Simulation summary

HfFeSi3 in Amm2 by r²SCAN -> volume 15 Å3/atom
Li8Zn2Ni6O15 in I4/mmm by r²SCAN -> ΔHf -1.6 eV/atom
CrP2N5 in P21/c by r²SCAN+rVV10 -> computed Eg^dir 1.29 eV
La2Th2Pu in R-3m by r²SCAN -> computed energy band gap 0.0 eV